First-principles data

## AlN(0001) with three NH2 and one NH3 per four surface Al atoms, tricarbonyl(2,3-dimethylbutadiene)ruthenium adsorbed, supercell area of 1.00 nm²
optB88-vdW//r²SCAN+rVV10 results
remark: not checked against measurements; the polar slab has an unscreened field
molecular adsorption energy (negative if bound): -0.80 eV

## amorphous SiO2 with 4.1 OH per nm², H2O adsorbed on a full inhibitor layer of acetic acid (bound by AcOH + OH* → C2H3O2* + H2O; 3.4 per nm²), 1.45 nm² cell
ωB97M-V//r²SCAN+rVV10 results
remark: r2SCAN+rVV10 missed its lab check on layers' densities and losses; one patch of a glass that a learned potential made; the slab has a lower form
molecular adsorption energy (negative if bound): -0.54 eV

## hydroxylated m-ZrO2(-111), bridging OH coverage 4.5 nm⁻², Mo(CO)6 adsorbed, supercell area of 1.33 nm²
rev-vdW-DF2//r²SCAN+rVV10 results
remark: not checked against measurements
molecular adsorption energy (negative if bound): -0.51 eV

## pristine Ru(0001), (cyclopentadienyl)tris(dimethylamido)hafnium adsorbed on a full inhibitor layer of aniline (bound by aniline → C6H6N* + ½ H2; 1.9 per nm²), supercell area of 1.57 nm²
rev-vdW-DF2//r²SCAN+rVV10 results
remark: not checked against measurements
molecular adsorption energy (negative if bound): -0.94 eV

## a-Si3N4 slab terminated by NH2 (4.3 nm⁻²) and NH (4.3 nm⁻²), MoO2Cl2 adsorbed on a full inhibitor layer of benzenethiol (bound by PhSH + NH2* → C6H5S* + NH3; 3.4 per nm²), supercell area of 1.16 nm²
HSE06-D3(BJ)//r²SCAN+rVV10 results
remark: not checked against measurements; one patch of a glass that a learned potential made; the slab has a lower form
molecular adsorption energy (negative if bound): -0.80 eV

## clean TiN(100), MoO2Cl2 adsorbed on a full inhibitor layer of pivalic acid (bound by tBuCOOH → C5H9O2* + ½ H2; 3.9 per nm²), less one molecule per cell,, supercell area of 1.78 nm²
optB88-vdW//r²SCAN+rVV10 results
remark: not checked against measurements; it binds more strongly between the inhibitors; the adsorbed precursor is ionized, so this holds only at about one per cell
molecular adsorption energy (negative if bound): -0.80 eV

## pristine W(110), Mo(CO)6 adsorbed on a full inhibitor layer of hexafluoroacetylacetone (enol) (bound by Hhfac → C5HO2F6* + ½ H2; 2.0 per nm²), supercell area of 1.48 nm²
optB88-vdW//r²SCAN+rVV10 results
remark: not checked against measurements
molecular adsorption energy (negative if bound): -0.81 eV

## pristine Mo(110), Mo(CO)6 adsorbed on a full inhibitor layer of ethanethiol (bound by EtSH → C2H5S* + ½ H2; 5.9 per nm²), supercell area of 1.54 nm²
rev-vdW-DF2//r²SCAN+rVV10 results
remark: not checked against measurements
molecular adsorption energy (negative if bound): -0.38 eV

## pristine Cu(111), tetrakis(dimethylamido)hafnium adsorbed on a full inhibitor layer of butylamine (bound by BuNH2 → C4H10N* + ½ H2; 6.1 per nm²), supercell area of 1.48 nm²
rev-vdW-DF2//r²SCAN+rVV10 results
remark: not checked against measurements
molecular adsorption energy (negative if bound): -0.41 eV

## a-Al2O3 (7.2 OH/nm²), Mo(CO)6 adsorbed on a full inhibitor layer of pyridine (bound by pyridine → pyridine*; 0.9 per nm²), supercell area of 1.11 nm²
optB88-vdW//r²SCAN+rVV10 results
remark: not checked against measurements; one patch of a glass that a learned potential made; the slab has a lower form
molecular adsorption energy (negative if bound): -1.03 eV

## pristine Pt(111), tetrakis(dimethylamido)hafnium adsorbed, supercell area of 1.07 nm²
r²SCAN+rVV10 results
remark: its electronic state is in doubt
molecular adsorption energy (negative if bound): -4.27 eV

## pristine Co(0001), tricarbonyl(trimethylenemethane)ruthenium adsorbed on a full inhibitor layer of acetylacetone (enol) (bound by Hacac → C5H7O2* + ½ H2; 2.7 per nm²), less one molecule per cell,, supercell area of 1.47 nm²
optB88-vdW//r²SCAN+rVV10 results
remark: not checked against measurements; the inhibitors move aside, over an unknown barrier
molecular adsorption energy (negative if bound): -2.30 eV

## a-Ta2O5 (4.7 OH/nm²), HfCl4 adsorbed on a full inhibitor layer of trimethoxy(propyl)silane (bound by Si(nPr)(OMe)3 + H* → SiC5H13O2* + CH4O; 1.6 per nm²), supercell area of 1.27 nm²
r²SCAN+rVV10 results
remark: not checked against measurements; one patch of a glass that a learned potential made; the slab has a lower form
molecular adsorption energy (negative if bound): -1.43 eV

## a-HfO2 (6.7 OH/nm²), MoCl5 adsorbed on a full inhibitor layer of butanethiol (bound by BuSH + OH* → C4H9S* + H2O; 3.3 per nm²), supercell area of 1.19 nm²
HSE06-D3(BJ)//r²SCAN+rVV10 results
remark: not checked against measurements; includes a rearrangement of the surface; one patch of a glass that a learned potential made
molecular adsorption energy (negative if bound): -1.73 eV

## 2×1-reconstructed Si(100) with both atoms of each dimer terminated by one H apiece, AsH3 adsorbed, supercell area of 1.18 nm²
rev-vdW-DF2//r²SCAN+rVV10 results
remark: not checked against measurements
molecular adsorption energy (negative if bound): -0.20 eV

## OH-terminated wz-CoO(0001), 5.7 bridge-bonded OH per nm², a model for cobalt's native oxide, acetylacetone (enol) adsorbed, supercell area of 1.40 nm²
optB88-vdW//r²SCAN+rVV10 results
remark: not checked against measurements; this method nearly closes the oxide's gap
molecular adsorption energy (negative if bound): -0.80 eV

## native copper oxide modeled as Cu2O(100) with 5.6 bridging OH nm⁻², bis(ethylcyclopentadienyl)ruthenium adsorbed on a full inhibitor layer of (dimethylamino)trimethylsilane (bound by SiMe3(NMe2) + H* → SiC3H9* + C2H7N; 2.8 per nm²), less one molecule per cell,, supercell area of 1.43 nm²
HSE06-D3(BJ)//r²SCAN+rVV10 results
remark: not checked against measurements
molecular adsorption energy (negative if bound): -0.97 eV